crystal & symmetry & functional & result \\
\hline
Ca2CuAl3 & R-3m & LDA & D(E) averaged from about 0.2 eV below to about 0.2 eV above EF 0.494 states/eV per atom \\
Rb2TiF6 & Fm-3m & r²SCAN & photon energy at which the absorption coefficient reaches 10 μm⁻¹ 5.835 eV; reflectivity R(λ = 589 nm) 4.644 %; refractive index n (λ = 589 nm) 1.549; imaginary part of the refractive index at 589 nm 0.000; refractive index n (λ = 193 nm) 1.266 \\